Simulation summary

Task: estimate the AK13 result for GaCaH5 in P21.
Answer: average ε∞ 3.520 and mean long-wavelength refractive index 1.876